B3LYP predicts that Y₄Ag₄SeS₃Te₄ [Pm] (remark: doubtful: it includes the strain energy of another functional's geometry) has a ΔE_mix vs. R3̄m YAgSeTe and R3̄m YAgSTe of 3.157 meV per atom.